## hexagonal ZnLiSb (P63mc, #186)
r2SCAN+rVV10 results
calculated electronic band gap: 0.79 eV

## Fe3Mn2Li3O8 (Pc, #7)
r2SCAN results
calculated electronic band gap: 1.41 eV

## Cs3Li3As2 (R-3m)
HSE06 results
calculated electronic band gap: 1.66 eV

## RbScS2O8 (P-3c1, #165)
r2SCAN results
calculated electronic band gap: 5.25 eV

## GeSeS (Pm, #6)
DD-RSH-CAM with spin-orbit coupling results
calculated electronic band gap: 1.73 eV

## Dy4N2Se3 (C2/m)
r2SCAN results
remark: 4f levels left out
calculated electronic band gap: 1.73 eV

## FeBaO2 (I4/mmm, #139)
r2SCAN+U results
calculated electronic band gap: 1.28 eV

## BiMg2K2Sb (P4/nmm, #129)
an optimally tuned hybrid with spin-orbit coupling results
calculated electronic band gap: 1.06 eV

## HgRb3CsAs2 (P-3m1, #164)
r2SCAN+rVV10 results
calculated electronic band gap: 0.74 eV

## GaZn2Ge2As5 (C2, #5)
HSE06 results
calculated electronic band gap: 1.01 eV

## CdCuPS4 (Pna21, #33)
HSE06 results
calculated electronic band gap: 2.59 eV

## Se (C2/m)
PBE results
calculated electronic band gap: 0.95 eV
experimental value: Se (hexagonal (grey, metallic), P3121): band gap = 1.79 eV (300 K)